{"compound": "Ga4PAs2Sb", "space_group": "P-42m, no. 111", "system": "neutral O interstitial defect (O_i), 32-atom supercell, referenced to the pure elements", "method": "BLYP", "remark": "doubtful: it includes the strain energy of another functional's geometry", "ΔE_f [eV]": -1.1}
{"compound": "PbS (010) surface", "space_group": "P2_1/m, no. 11", "system": "t_film = 4.0 Å", "method": "PBEsol", "IP [eV]": 4.8, "measured": "PbS (Fm-3m): ionisation energy 5 eV (photoemission threshold)"}
{"compound": "Sc4SiSe3 (100) surface", "space_group": "I4/mmm, no. 139", "system": "t_film = 13.5 Å", "method": "HSEsol", "work function Φ [eV]": 3.2}
{"compound": "ordered InTe0.5S0.5", "space_group": "Pmn2_1, no. 31", "method": "PBEsol", "hole effective mass m_h* harmonically averaged over directions [m₀]": 0.434, "Voigt–Reuss–Hill shear modulus [GPa]": 17.63, "modulus of elasticity (Hill average) [GPa]": 44.02, "Voigt-Reuss-Hill Poisson ratio ν_VRH": 0.249, "polycrystalline longitudinal sound velocity [km s⁻¹]": 2.987}
{"compound": "BaSb2B2O7", "space_group": "R32, no. 155", "system": "Sb-site Ge (Ge_Sb), sublattice concentration 1/8", "method": "PBEsol", "calculated largest spacing between adjacent energy levels near the Fermi level [eV]": 1.544, "calculated energy of the lowest unoccupied state relative to the highest occupied state [eV]": 0.660}
{"compound": "Hf2ZrNbN4", "space_group": "I-4m2", "system": "(100) surface, 11.2 Å film", "method": "r2SCAN+SOC", "remark": "doubtful: it includes the strain energy of another functional's geometry", "surface energy [J m⁻²]": 1.5}
{"compound": "Ag5Al7", "space_group": "P2/m, no. 10", "system": "neutral Ag-on-Al antisite defect (Ag_Al) (next to 2 Ag and 10 Al), 24-atom supercell", "method": "HSE06", "DOS near E_F (about ±0.4 eV) [states/eV per atom]": 0.284}
{"compound": "Rh7Ga", "space_group": "Fm-3m", "system": "Sn substituting for Ga, 1 in 4", "method": "HSE06", "ΔE_sub [eV]": 0.3}
{"compound": "TiMo5PtAl", "space_group": "Pmm2", "system": "neutral Al-on-Ti antisite, 32-atom cell, from the pure elements", "method": "PBEsol", "ΔE_f [eV]": 0.6}
{"compound": "Cd6S2Se3Te", "space_group": "P31m", "method": "r2SCAN", "enthalpy of formation [eV per atom]": -0.7}
{"compound": "Ti3Ni3Ge2Si", "space_group": "P-62m", "system": "neutral Ge vacancy, 27-atom cell, from the pure elements", "method": "MACE-MPA-0 (machine-learned potential)", "ΔE_f [eV]": 3.1}
{"compound": "D022 HfGa3", "system": "Ga-site In (In_Ga) (site 2 of 2), sublattice concentration 1/27", "method": "HSE06", "ΔE_sub [eV]": 0.5}
{"compound": "Hf2V3Rh", "space_group": "R-3m, no. 166", "method": "r2SCAN", "a [Å]": 5.131, "unit-cell parameter c [Å]": 12.72}
{"compound": "Pd3S8", "space_group": "R-3, no. 148", "system": "neutral H interstitial defect (H_i), supercell of 33 atoms, under sulfur-rich conditions", "method": "r2SCAN", "ΔE_f [eV]": 0.3}
{"compound": "Au2Cu8Ge (100) surface", "space_group": "C2/m, no. 12", "system": "t_film = 12.6 Å", "method": "r2SCAN", "DOS near E_F (about ±0.2 eV) [states/eV per atom]": 0.332}
{"compound": "HfSeH2", "space_group": "R3m, no. 160", "system": "neutral Hf vacancy (V_Hf), 32-atom supercell", "method": "LDA", "remark": "doubtful", "total magnetization of the cell [μB]": 0.444, "largest local magnetic moment (spin contribution) [μB]": 0.133}
{"compound": "Nb2Sn3Pb", "space_group": "Fdd2", "method": "PBEsol", "DOS near E_F (about ±0.4 eV) [states/eV per atom]": 0.539, "Voigt–Reuss–Hill shear modulus [GPa]": 50.52, "modulus of elasticity (Hill average) [GPa]": 130.5, "highest Gamma-point phonon wavenumber of the calculated cell [1/cm]": 234.8, "ΔH_mix relative to NbSn2 (Fddd) and NbPb2 (Fddd) [meV atom⁻¹]": 8.378, "Voigt-Reuss-Hill Poisson ratio ν_VRH": 0.292}
{"compound": "HfMn3Pt12", "space_group": "P4/mmm, no. 123", "method": "PBEsol+DMFT", "maximum long-time d-shell magnetic moment in the paramagnetic phase [μB]": 4.029, "maximum short-time (τ = 0) d-shell moment [μB]": 4.125}
{"compound": "Mg14NiSn", "space_group": "Amm2, no. 38", "system": "neutral Mg vacancy (V_Mg) (site 1 of 7), 32-atom supercell, referenced to the pure elements", "method": "AM05", "remark": "doubtful: it includes the strain energy of another functional's geometry", "ΔE_f [eV]": 0.9}
{"compound": "Ba2WO3F4", "space_group": "Cc, no. 9", "system": "O-site As (As_O) (site 3 of 3), sublattice concentration 1/12", "method": "r2SCAN+D3(BJ)", "total magnetization of the cell [μB]": 1, "largest local magnetic moment (spin contribution) [μB]": 0.441}
{"compound": "Ir8Ni", "space_group": "I4/mmm, no. 139", "method": "LDA", "DOS near E_F (about ±0.2 eV) [states/eV per atom]": 1.113}
{"compound": "Cs2ZnF5", "space_group": "P4/mmm, no. 123", "system": "neutral Cs vacancy (V_Cs), 32-atom supercell, referenced to the pure elements", "method": "PET-OMAD-S (machine-learned potential)", "ΔE_f [eV]": 6.3}
{"compound": "LiScRhSb", "space_group": "F-43m", "system": "Ru substituting for Rh, 1 in 8", "method": "PBEsol", "ΔE_sub [eV]": 1.1}
{"compound": "Ti5Ru8Al3", "space_group": "P2/m, no. 10", "system": "neutral Ti vacancy (V_Ti) (next to 1 Al, 8 Ru and 5 Ti), 32-atom supercell, referenced to the pure elements", "method": "HSE06", "remark": "doubtful: it includes the strain energy of another functional's geometry", "ΔE_f [eV]": 6.1}